First-principles data

Sr6TaO8 in Fm-3m, Na substituting for Sr, 1 in 12; PBEsol; electronic density of states near the Fermi level (within about 0.4 eV): 0.229 states/eV per atom
Sr5InGa5 in P-6m2, neutral He interstitial, supercell of 33 atoms; r2SCAN; electronic density of states near the Fermi level (within about 0.4 eV): 0.479 states/eV per atom
La2SnGe2 in P4/mbm, substitutional Al on the Sn site, site fraction 1/6; rMS-RPBEl; electronic density of states near the Fermi level (within about 0.4 eV): 0.447 states/eV per atom
WMo11 in Immm, neutral Mo vacancy (site 5 of 5), 24-atom cell; HSE06; electronic density of states near the Fermi level (within about 0.4 eV): 0.519 states/eV per atom